1. GeSSe (P3̄m1): PBE+D3(BJ) energy of formation -0.25 eV/atom
2. cesium hexaiodotellurate (Fm3̄m), uniaxial strain ε = +2% along [111]: DFT (PBEsol) calculated smallest direct gap 1.506 eV